First-principles data

r2SCAN predicts that Nb4Co4InGa (P4/m, #83) (1 + 1 superlattice) has a density ρ of 8.960 g/cm3, a mean nearest-neighbor separation of 2.537 Å, a lattice parameter along the a axis of 6.907 Å, a c-axis lattice parameter of 3.076 Å, a mean interatomic distance between indium and its 14 nearest neighbouring atoms of 2.987 Å and a mean interatomic distance between gallium and its 14 nearest neighbouring atoms of 2.860 Å. HSE06 gives BaSrOTe (Pma2) (2 + 2 superlattice) a density ρ of 5.151 g/cm3, a mean nearest-neighbor separation of 2.721 Å, a lattice parameter along the a axis of 6.953 Å, a lattice constant b of 9.799 Å, a c-axis lattice parameter of 6.975 Å and a ⟨d_NN⟩ for Ba of 2.565 Å. r2SCAN predicts that Mg4NiPdAl2 (P-6m2, #187) (3 + 3 superlattice) has a density ρ of 3.789 g/cm3, a mean nearest-neighbor separation of 2.659 Å, a lattice parameter along the a axis of 4.336 Å, a c-axis lattice parameter of 25.54 Å, a mean interatomic distance between palladium and its 11 nearest neighbouring atoms of 2.786 Å and a mean interatomic distance between nickel and its 11 nearest neighbouring atoms of 2.753 Å. PBEsol gives Mn2Fe4SiGe (P4/mmm) (2 + 2 superlattice) a density ρ of 8.008 g/cm3, a mean nearest-neighbor separation of 2.494 Å, a lattice parameter along the a axis of 3.558 Å, a c-axis lattice parameter of 14.22 Å, a mean interatomic distance between germanium and its 12 nearest neighbouring atoms of 2.535 Å and a mean interatomic distance between silicon and its 12 nearest neighbouring atoms of 2.495 Å. r2SCAN gives Sr2Cu2AlGaN2 (P2_1/m, #11) (2 + 2 superlattice) a density ρ of 5.162 g/cm3, a mean nearest-neighbor separation of 2.183 Å, a lattice parameter along the a axis of 7.541 Å, a lattice constant b of 3.770 Å, a c-axis lattice parameter of 9.664 Å and an angle β between the conventional lattice vectors a and c of 90.07 °. r2SCAN gives La2Ir3NiAs2P2 (P2, #3) (2 + 2 superlattice) a density ρ of 10.52 g/cm3, a mean nearest-neighbor separation of 2.551 Å, a lattice parameter along the a axis of 6.040 Å, a lattice constant b of 6.185 Å, a c-axis lattice parameter of 9.506 Å and an angle β between the conventional lattice vectors a and c of 90.05 °. HSE06 predicts that BeAlGaTe4 (I-4, #82) (1 + 1 superlattice) has a density ρ of 5.074 g/cm3, a mean nearest-neighbor separation of 2.518 Å, a lattice parameter along the a axis of 5.854 Å, a c-axis lattice parameter of 11.77 Å, a mean interatomic distance between aluminum and its 4 nearest neighbouring atoms of 2.627 Å and a mean interatomic distance between gallium and its 4 nearest neighbouring atoms of 2.647 Å. r2SCAN predicts that NiPt2Zn (P4/mmm, #123) has a density ρ of 15.73 g/cm3, a mean nearest-neighbor separation of 2.639 Å, a lattice parameter along the a axis of 3.921 Å, a c-axis lattice parameter of 3.532 Å and a mean interatomic distance between platinum and its 12 nearest neighbouring atoms of 2.683 Å.